## the second transition state in the aqueous cleavage of the Zn-O bond of Zn(OH)(H2O)2-OIn(OH)2(H2O) (a cluster model of an oxide of In, Ga, Zn or Sn, such as IGZO or ITO) by HF2⁻, 3 further explicit waters, etchant at 1 mol/L, a path on which the metal first binds the new group; at this point: Zn-O breaks
B3LYP-D4/C-PCM results
Zn-O distance (bond to the leaving group): 2.732 Å
magnitude of the imaginary frequency: 90 cm-1

## third transition state in the aqueous cleavage of the Zn-O bond of Zn(OH)(H2O)2-OSn(OH)3 (a cluster model of an oxide of In, Ga, Zn or Sn, such as IGZO or ITO) by HF with H3O⁺, 3 further explicit waters, etchant at 1 mol/L, its parts already together, a path on which the metal first binds the new group; at this point: Zn-O breaks
B3LYP-D4/C-PCM results
Zn-O distance (bond to the leaving group): 2.862 Å
magnitude of the imaginary frequency: 104 cm-1